m-HfO2, defect pair of a substitutional Nb impurity at the Hf site and an O vacancy, charge 0, spin 1/2, on the O site with 4 Hf at a mean 2.20 Å, about C1 symmetry, nucleus: Hf with 6 O at 2.03 to 2.24 Å, 3.41 Å from the atom with the most spin; HSE06 (remark: hardly checked against measurements for such a metal; the isotropic part lacks core polarization); isotropic ¹⁷⁷Hf hyperfine coupling a: -11.9 MHz; axial ¹⁷⁷Hf hyperfine coupling b (A∥ = a + 2b): 0.85 MHz